Computed values

Compound; Space group; Case; Functional; Result
FrGaTe2; P63/mmc; -; LDA; heat of formation -0.43 eV/atom
CaMgAsH; P4/nmm; -; LDA+SOC; "directionally averaged hole effective mass (harmonic mean) 0.572 m0; Voigt–Reuss–Hill shear modulus 33.63 GPa; VRH Young's modulus 82.53 GPa; C11 120.9 GPa; C12 16.02 GPa"
Sr2RuGa; R3m; at 1.5 GPa; HSEsol; "density of states within about 0.2 eV of the Fermi energy 0.658 states/eV per atom; average band velocity magnitude at EF 4.565 10⁵ m/s"
Ca2STe; R3m; -; r²SCANh; theoretical minimum direct band gap 3.294 eV